{"formula": "Al3 La1 O6", "sg": "C2/c", "case": "yttrium incorporated on the lanthanum sublattice, 1 in 4", "xc": "vdW-DF-cx", "remark": "doubtful: it includes the strain energy of another functional's geometry", "ΔE_sub [eV]": -0.2}
{"formula": "In6Se5S", "sg": "P3m1", "case": "Cd substituting for In (site 2 of 6), 1 in 18", "xc": "r2SCAN+D3(BJ)", "ΔE_sub [eV]": 1.0}
{"formula": "Si2 Zr1", "sg": "C2/c", "case": "sodium incorporated on the zirconium sublattice, 1 in 10", "xc": "r2SCAN", "ΔE_sub [eV]": 3.5}
{"formula": "Ta4WSe10", "case": "Nb substituting for Ta (site 4 of 4) in a sheet, 1 in 8", "xc": "r2SCAN+SOC", "remark": "doubtful: it includes the strain energy of another functional's geometry", "ΔE_sub [eV]": -0.2}
{"formula": "Cd1 P2 Si1", "sg": "I4̄2d", "case": "antimony incorporated on the phosphorus sublattice, 1 in 16", "xc": "HSE06", "ΔE_sub [eV]": 1.0}
{"formula": "Hf2 Se8 Sn1 Zr1", "sg": "P3m1", "case": "antimony incorporated on the selenium sublattice (site 2 of 8), 1 in 24", "xc": "HSE06+D3(BJ)", "remark": "doubtful: it includes the strain energy of another functional's geometry", "ΔE_sub [eV]": 2.7}
{"formula": "Cs1 Na1 O3 Ti1", "sg": "Cmcm", "case": "hydrogen incorporated on the oxygen sublattice (6-fold site), 1 in 18", "xc": "LDA", "remark": "doubtful: it includes the strain energy of another functional's geometry", "ΔE_sub [eV]": 5.8}
{"formula": "Ga1 In5 P2 Sb4", "sg": "Pmm2", "case": "tin incorporated on the indium sublattice (site 4 of 5), 1 in 10", "xc": "rMS-RPBEl", "remark": "doubtful: it includes the strain energy of another functional's geometry", "ΔE_sub [eV]": 0.6}
{"formula": "N1 Ti3", "sg": "R3̄c", "case": "tin incorporated on the titanium sublattice, 1 in 24", "xc": "PET-MAD-S 1.6 (machine-learned potential)", "ΔE_sub [eV]": 1.6}
{"formula": "At2 F1 La1", "sg": "R3m", "case": "chlorine incorporated on the astatine sublattice (site 1 of 2), 1 in 14", "xc": "SOGGA", "remark": "doubtful: it includes the strain energy of another functional's geometry", "ΔE_sub [eV]": -1.2}
{"formula": "Ge3 Se1 Te2", "sg": "P3m1", "case": "phosphorus incorporated on the selenium sublattice, 1 in 4", "xc": "r2SCAN", "ΔE_sub [eV]": 1.0}
{"formula": "Pb5 Se2 Sn2 Te5", "sg": "Cm", "case": "sodium incorporated on the lead sublattice (site 5 of 5), 1 in 15", "xc": "PET-OMat-S (machine-learned potential)", "ΔE_sub [eV]": -0.9}
{"formula": "Hf1 Pd2 Te6", "sg": "P3̄m1", "case": "platinum incorporated on the palladium sublattice, 1 in 8", "xc": "r2SCAN+D3(BJ)", "ΔE_sub [eV]": -0.3}
{"formula": "Ga1 Rh5 S8", "sg": "F222", "case": "selenium incorporated on the sulfur sublattice (next to 1 Ga and 3 Rh), 1 in 16", "xc": "PBEsol", "ΔE_sub [eV]": 0.4}
{"formula": "Ge9 Si5 Sn2", "sg": "Cm", "case": "gallium incorporated on the germanium sublattice (site 2 of 9), 1 in 27", "xc": "PBEsol", "ΔE_sub [eV]": 0.0}
{"formula": "Al5 W1", "sg": "P6₃22", "case": "mercury incorporated on the aluminum sublattice (site 1 of 3), 1 in 30", "xc": "PET-OMat-S (machine-learned potential)", "ΔE_sub [eV]": 1.9}
{"formula": "Ga1 In3 O6", "sg": "R3̄", "case": "magnesium incorporated on the gallium sublattice (site 1 of 2), 1 in 4", "xc": "LDA", "remark": "doubtful: it includes the strain energy of another functional's geometry", "ΔE_sub [eV]": 0.4}
{"formula": "Ca4 Ir1", "sg": "Pm3̄m", "case": "gold incorporated on the iridium sublattice, 1 in 8", "xc": "PBEsol", "ΔE_sub [eV]": -1.1}
{"formula": "In3 Mg1 Pd3", "sg": "R3̄m", "case": "lead incorporated on the indium sublattice, 1 in 12", "xc": "LDA", "remark": "doubtful: it includes the strain energy of another functional's geometry", "ΔE_sub [eV]": 0.8}
{"formula": "Mn", "sg": "I4̄3m", "case": "substitutional cadmium dopant (site 3 of 4), 1 in 29", "xc": "PET-OMat-S (machine-learned potential)", "ΔE_sub [eV]": 3.2}
{"formula": "Ag1 Pt1", "sg": "Pmmn", "case": "gold incorporated on the silver sublattice, 1 in 16", "xc": "HSE06", "remark": "doubtful: it includes the strain energy of another functional's geometry", "ΔE_sub [eV]": 0.1}
{"formula": "YP5", "sg": "P21/m", "case": "Ca substituting for Y, 1 in 6", "xc": "r2SCAN", "ΔE_sub [eV]": 1.4}
{"formula": "Ag2 Ge1 Te4 Zn1", "sg": "I4̄", "case": "vanadium incorporated on the germanium sublattice, 1 in 4", "xc": "r2SCAN+rVV10", "ΔE_sub [eV]": -0.2}
{"formula": "Br2 I2 Pt1", "sg": "C2/m", "case": "selenium incorporated on the bromine sublattice, 1 in 10", "xc": "r2SCAN+rVV10", "ΔE_sub [eV]": 1.6}
{"formula": "SrMg5In2", "sg": "Immm", "case": "Al substituting for In, 1 in 6", "xc": "optB86b-vdW", "remark": "doubtful: it includes the strain energy of another functional's geometry", "ΔE_sub [eV]": 0.4}
{"formula": "Zr2Sn3S10", "sg": "P-3m1", "case": "Bi substituting for Sn (site 2 of 2), 1 in 9", "xc": "r2SCAN+D3(BJ)", "ΔE_sub [eV]": 1.5}
{"formula": "Au4 Ba1 Bi1", "sg": "F4̄3m", "case": "silver incorporated on the gold sublattice, 1 in 16", "xc": "HSE06", "ΔE_sub [eV]": 0.1}
{"formula": "beta-Y2Si2O7", "sg": "C2/m", "case": "Nb substituting for Si, 1 in 6", "xc": "r2SCAN+D3(BJ)", "ΔE_sub [eV]": 2.7}
{"formula": "Hf1 Pt2 S3 Se3", "sg": "P3m1", "case": "phosphorus incorporated on the sulfur sublattice (site 1 of 3), 1 in 12", "xc": "MACE-MPA-0+D3(BJ) (machine-learned potential)", "ΔE_sub [eV]": 0.3}
{"formula": "Co4 Ga1 Ge3 Y2", "sg": "P4̄m2", "case": "silicon incorporated on the gallium sublattice, 1 in 4", "xc": "r2SCAN", "ΔE_sub [eV]": -0.7}
{"formula": "FeSi-type RuGe", "case": "manganese incorporated on the ruthenium sublattice, 1 in 16", "xc": "SCAN+rVV10", "remark": "doubtful: it includes the strain energy of another functional's geometry", "ΔE_sub [eV]": 0.2}
{"formula": "InAl5Sb6", "sg": "P3m1", "case": "Pb substituting for In, 1 in 4", "xc": "r2SCAN+rVV10", "remark": "doubtful: it includes the strain energy of another functional's geometry", "ΔE_sub [eV]": 1.3}